At the r2SCAN level, the (10-10) surface of ScGaAl2O6 in P-3m1 (10.9 Å film) shows an average distance from each atom to its closest neighbor of 1.873 Å, a separation of the film's two opposite outermost atomic planes of 10.42 Å and a min. internuclear distance of 1.726 Å.

At the r2SCAN level, a freestanding sheet of MgPSe₃ shows an enthalpy of formation of -0.72 eV/atom.